[r2SCAN+D3(BJ)] triclinic C₈H₆N₂O₂Te₄ [P-1]: d_max from H to its first coordination shell = 1.091 Å
[DFT-r2SCAN] NiAg5 [Cmmm]: formation energy = 0.14 eV per atom
[r2SCAN+D3(BJ)] monoclinic TlInCl₆ [C2], ε_biax = -1.2% in the (001) plane: volume per atom = 26.7 Å3/atom
[DFT-PBEsol] orthorhombic HfMo₂VO₈ [C222] (remark: not the ground state; doubtful: the cell isn't fully relaxed): volume per atom = 12.4 Å3/atom
[rVV10] cubic silicon tetrafluoride (SiF₄) [I-43m]: arithmetic mean of the Voigt and Reuss shear moduli = 4.61 GPa, Young's modulus (Voigt–Reuss–Hill average) = 12.00 GPa, elastic modulus C11 = 11.79 GPa, elastic modulus C12 = 9.22 GPa, elastic modulus C44 = 10.03 GPa
[DFT-PBEsol] trigonal Ru₂SiGe [P3m1]: total energy with respect to the P-3m1-ordered phase = 6.806 meV/atom
[HSEsol] tetragonal phosphorus pentabromide (PBr₅) [P4/nmm]: theoretical minimum vertical band gap = 0.676 eV
[DFT-PBEsol] InAl2Ga2Sb5 [Cc]: volume per atom = 30.0 Å3/atom
[DFT-r2SCAN] rhombohedral In₅AsAlP₇ [R3m], under biaxial strain of -3% in the (0001) plane, other dimensions fixed: mean density of states in a window of roughly ±0.4 eV centred on E_F = 0.161 states/eV per atom, energy relative to the unstrained structure = 25.91 meV/atom, ⟨σ_∥⟩ (tension positive) = -5.932 GPa
[DFT-HSE06] hexagonal WTiCrC₃ [P-6m2], ordered, space group P-6m2, 0% unlike pairs (remark: doubtful: it includes the strain energy of another functional's geometry): total energy with respect to the P3m1-ordered phase = 1.685 meV/atom
[DFT-HSE06] rhombohedral HfNb₃C₃Si [R3m]: volume per atom = 12.9 Å3/atom
[DFT-r2SCAN] trigonal SnSeO [P3₁], under biaxial strain of +1% in the (0001) plane, other dimensions fixed: m_e* = 0.29 m0
[SevenNet-0 (machine-learned potential)] cubic Mg₆TiO₈ [Fm-3m]: bulk elastic modulus = 128 GPa
[DFT-HSE06] triclinic Ru₂As₂TeSe [P-1], pressurized to 2 GPa: theoretical bandgap energy = 1.61 eV
[DFT (LDA)] hexagonal Bi₂GeN [P6₃/mmc] (remark: doubtful: it includes the strain energy of another functional's geometry): formation energy = 0.53 eV per atom
[rev-vdW-DF2] orthorhombic ScHSSe [Cmc2₁]: volume per atom = 21.4 Å3/atom
[r2SCAN+rVV10] trigonal PtNbMoS₆ [P3m1]: theoretical density = 5.611 g/cm^3, average nearest-neighbour interatomic distance = 2.428 Å, a = 3.397 Å, lattice constant c = 17.07 Å, average of the 6 shortest interatomic distances from the Nb site = 2.479 Å
[DD-RSH-CAM] rhombohedral LuInC₃N₆ [R3]: theoretical minimum vertical band gap = 5.342 eV, median optical transition energy = 9.585 eV
[DFT-r2SCAN] trigonal Ti₃TaTl₂C₂ [P3m1], pressurized to 6 GPa: a = 3.120 Å, lattice constant c = 14.03 Å, theoretical density = 10.63 g/cm^3, average nearest-neighbour interatomic distance = 2.331 Å, minimum distance from C to its nearest neighbors = 2.105 Å, d_max from C to its first coordination shell = 2.179 Å
[DFT-r2SCAN] GeSi7C2 [R3m]: volume per atom = 16.4 Å3/atom
[PET-OMat-S (machine-learned potential)] Zr4Ni5Ag3Sn4 [P-43m]: volume per atom = 17.2 Å3/atom
[DFT-HSE06] rhombohedral MnAlBSnO₆ [R3]: theoretical bandgap energy = 2.70 eV
[DFT-PBEsol] tetragonal CsFe₂Bi₂ [I4/mmm]: mean density of states in a window of roughly ±0.2 eV centred on E_F = 0.473 states/eV per atom, spin polarization near the Fermi level = 9.67 %, highest spin moment of any atom = 2.308 μ_B
[PET-OMat-S (machine-learned potential)] tetragonal Y₃Co₂Zn [P4/mmm]: formation energy = -0.21 eV per atom
[DFT-HSE06] Pb3Hg3S2Se4 [P-3m1]: formation energy = -0.33 eV per atom
[r2SCAN+rVV10] PtCu6Al7 [P2/m]: volume per atom = 13.1 Å3/atom
[optPBE-vdW] Ge9Sn [I-4]: volume per atom = 25.3 Å3/atom
[DFT-HSE06] orthorhombic TaPt₃ [Pmmn], in the TaAu₃ lattice: θ_D^el = 219.5 K
[DFT-PBEsol] hexagonal CaPdO₃ [P6₃/mmc]: hole effective mass m_h* harmonically averaged over directions = 1.979 m0
[DFT-PBEsol] orthorhombic Hf₂MgC [Cmcm]: formation energy = -0.51 eV per atom
[DFT-PBEsol] orthorhombic Hf₃MoCo₂Ge₃ [Amm2]: volume per atom = 15.4 Å3/atom
[DFT-HSE06] tetragonal PbZn₄S₃Se₂ [I-4m2]: theoretical minimum vertical band gap = 2.099 eV